DFT results

Task: estimate the ωB97M-V/SMD//B3LYP-D4 with no outer waters and a literature proton hydration energy result for the electrode reaction [MoO2F(OH)(H2O)2](aq) + e⁻ → [MoOF(OH)3(H2O)]⁻(aq) (remark: this method missed its lab check; the method's mean absolute error on like measurements is 0.49 V).
Answer: standard reduction potential on the SHE scale 0.09 V

Q: What does r2SCAN give for the (111) surface of TaN (Fm-3m) (17.8 Å slab, cut between atomic planes 1.27 Å apart, with Ta outermost on one side and N on the other, reconstructed in a cell of 3.11 × 5.38 Å, on the side cut with N outermost, for the N atom 0.10 Å below the outermost atom) (remark: in r2SCAN the structure is unstable, or nearly so, even before it's strained; may depend on the slab's thickness; the slab may have begun to change phase, so it may depend on the thickness; the clean faces are a reconstruction, which may need heat to form; the slab has begun to turn into another phase)?
A: The QTAIM atomic charge is -1.47 e and the minimum N-Ta distance is 1.973 Å.

Q: What does HISS give for a Ga dangling bond (back-bonds to two As and one O) near Al2O3 on In0.5Ga0.5As(001) with a cation-terminated surface (0.5 Å into the In0.5Ga0.5As from interface 1, the upper cation-terminated (001) face of In0.5Ga0.5As against Al2O3, total charge 0, reaction: among the atoms of Ga• + NH3, a step that breaks N-H and forms Ga-H and Al-O) (remark: one path at one site in one model; a more direct path may be much lower; an end point may not be fully relaxed; not checked against measurements)?
A: The TS energy referenced to the separated reactants, neutral dangling bond and gas-phase NH3 is 1.51 eV.

Task: estimate the r2SCAN+rVV10//rev-vdW-DF2 result for N2 adsorbed on Mo(110) precovered with 1.1 PhMe per nm² (1.75 nm² cell) (remark: the same calculation in rev-vdW-DF2 missed its lab check on clean surfaces; the clean surface's cell may differ in width).
Answer: adsorption energy relative to that on the clean surface (positive = destabilized) -0.03 eV